Calculated properties

ωB97X-D3(BJ) gives gaseous SF⁻ (singlet, anion of: sulfur monofluoride) a S–F distance of 1.717 Å.